aniline adsorbed on GaN(0001), with three Cl for every four top Ga atoms, not dissociated, surface concentration 0.95E14 cm-2
functional: r2SCAN+rVV10
remark: the slab has an unscreened polarization field; a bond of the surface opens
d<sub>min</sub>(N_ads-Ga_surf): 2.05 angstrom
closest H···Cl hydrogen-bonding contact, adsorbate N-H as donor: 2.12 angstrom
largest C-N bond length change, adsorbed minus free molecule: 0.076 angstrom
largest N-H bond length change, adsorbed minus free molecule: 0.025 angstrom
largest change in C-C bond length on adsorption: -0.011 angstrom